Computed values

Pd2Si (#189), stoichiometric crystal | PBEsol + transition-state theory with r2SCAN vibrations (remark: the same calculation in r2SCAN missed its lab check on diffusion in compounds; the vibrations may not be converged with the k-points; a lower path may exist; may depend on the cell's size; the crystal distorts easily, so it may depend on the cell; may be far off, as the crystal is nearly unstable) | log10 of the net-transport (not tracer) diffusivity of whole formula units in cm²/s at 100 °C (in the basal plane) -50.9 | log10 of the net-transport (not tracer) diffusivity of whole formula units in cm²/s at 300 °C (in the basal plane) -34.5 | log10 of the net-transport (not tracer) diffusivity of whole formula units in cm²/s at 400 °C (in the basal plane) -29.8